DFT results

Compound, Space group, System, Theory, Remark, Result
zinc-blende SiGe, F-43m, "Cu_Si, atomically ordered alloy, nearly Cs-symmetric defect with q = 0 and S = 1/2", PBEsol on HSE06 geometries, not the lowest state that a search found; not HSE06's ground state; probably depends on the cell's size; a mean over unlike nuclei or directions; sensitive to the k-mesh, total spin population on the Cu atoms 0.13 electrons; total spin population on the Ge atoms 0.51 electrons; total spin population on the Si atoms 0.35 electrons
GaN, -, "Cu_Ga, net charge -1, electron spin 1/2, roughly Cs local symmetry", r2SCAN on HSE06 geometries, -, total spin population on the Cu atoms 0.61 electrons; total spin population on the Ga atoms 0.01 electrons; total spin population on the N atoms 0.38 electrons
ZnO, -, "Cu_Zn-Vac_Zn complex, q = +1, S = 2, approximate C1 symmetry", PBEsol on HSE06 geometries, the ground state is unsure; sensitive to the k-mesh, total spin population on the Cu atoms 0.81 electrons; total spin population on the O atoms 2.81 electrons; total spin population on the Zn atoms 0.38 electrons
anatase TiO2, I41/amd, "Cu_Ti, charge state +1, S = 2, approximately Cs symmetry", HSE, "a lower, rearranged state exists", total spin population on the Cu atoms 1.09 electrons; total spin population on the O atoms 2.98 electrons; total spin population on the Ti atoms -0.07 electrons